tetragonal Ge1 Si1 W1 (I4mm) by PBE => compression modulus 196 GPa
SnHfGe2 (R3m), As substituting for Ge (next to 3 Hf and 1 Sn), 25% As by PBE => density of states N(E) averaged over approximately E$_{F}$ ± 0.4 eV 0.407 states/eV per atom
vulcanite (CuTe) (Pmmn), isolated sheet, layer count 2 by PBEsol+D3(BJ) => density of states N(E) averaged over approximately E$_{F}$ ± 0.2 eV 0.343 states/eV per atom
orthorhombic Al1 In2 N3 (Cmc2$_{1}$), neutral In-site vacancy ($\mathrm{V_{In}}$) (site 2 of 2), 24-atom supercell by LDA => total spin moment per cell 2.998 Bohr magnetons, maximum spin magnetic moment on a single atom 0.735 Bohr magnetons